Calculated properties

| formula | theory | remark | molar enthalpy of reaction at 298 K [kJ/mol] |
|---|---|---|---|
| the gas-phase reaction Al(CH3CH(CH3)O)I2 → AlI2 + CH3CH(CH3)O | r2SCAN+rVV10//PBE0-D3(BJ) | not checked against measurements | 435.2 |